DFT results

| Compound | Space group | Case | Functional | Theoretical electronic band gap [eV] |
|---|---|---|---|---|
| rhenium germanide (Re3Ge) | I4/mmm, No. 139 | constrained to the Mn3Ge lattice | r²SCAN | 0.00 |